Simulation summary

r2SCAN+rVV10 run on freestanding (100)-oriented HfO2 thin film 6 cation layers thick, cut from the ferroelectric orthorhombic Pca2_1 phase, P ∥ c, 2 HCl(ads) per face, 25 Å² cell (remark: the same calculation in HSE06 missed its lab check; sensitive to the arrangement of H; the k-mesh can miss a band edge) finished: mean bulk-based ionization potential (IP) of the top and bottom surfaces = 8.81 eV
one-shot HSE06 on r2SCAN+rVV10 orbitals and geometries run on slab model of the monoclinic ZrO2 (-111) surface (P21/c, free-standing, 6 cation layers), with 2 adsorbed H2O per face in a 44 Å² surface unit cell (remark: this method missed its lab check; sensitive to the arrangement of H; the k-mesh can miss a band edge) finished: mean bulk-based ionization potential (IP) of the top and bottom surfaces = 7.35 eV